Calculations on the point defect $\mathrm{Mo_{Ga}}$ in hexagonal GaN (charge +1, 2 unpaired electrons) with HSE06 (remark: from a small supercell, whose images affect the defect strongly) yield a d_Mo–N (3 nearest N) of 1.97 angstrom, a stretching force constant between molybdenum and each of its 3 nearest nitrogen atoms of 12.1 eV/Å², a Mo–N distance (4th nearest N atom) of 2.02 angstrom and a spring constant along the line from molybdenum to the 4th closest nitrogen atom of 10.2 eV/Å².